Calculations on the reaction O-H* + Ru(EtCp)2 → O-Ru(EtCp)* + EtCpH (Ru(EtCp)2 = bis(ethylcyclopentadienyl)ruthenium) at a full inhibitor layer of 3-hexyne (bound by hexyne + H* → C6H11*; 2.5 per nm²), less one molecule per cell, on amorphous HfO2 film surface with an areal OH density of 6.7/nm² (in-plane cell area 1.19 nm², pressure of the gas 10 Pa) with transition-state theory on HSE06-D3(BJ)//r²SCAN+rVV10 (remark: not checked against measurements; crowded by its periodic images; from a constrained structure, not a true saddle; one patch of a glass that a learned potential made; with estimated vibrations) yield an Arrhenius activation energy at 250 °C, relative to the adsorbed state of 2.64 eV and a lg(k/s⁻¹) for the reaction starting from the adsorbed state, 250 °C of -12.9.